Computed values

crystal & symmetry & case & functional & result \\
\hline
FeB4 & P6_3/mmc, #194 & Al_{B} (7-fold site), 1 in 32 & DFT (PBEsol) & density of states within about 0.4 eV of the Fermi level 0.344 states/eV per atom; spin polarisation near the Fermi level 1.09 % \\
BaSrW2O8(100) surface & I-4m2, #119 & 3.9 Å film & HISS+SOC & ionization potential 8.8 eV \\
TiV5Mn4(101) surface & P4/mmm, #123 & 11.2 Å film & DFT (r2SCAN) & mean distance to the nearest neighbour 2.408 Å; distance between the film's outermost nuclei 10.55 Å; shortest distance between two atoms 2.180 Å \\
PtGeTe(010) surface & Pca2_1, #29 & 12.6 Å film & DFT (r2SCAN) & electron affinity 5.0 eV \\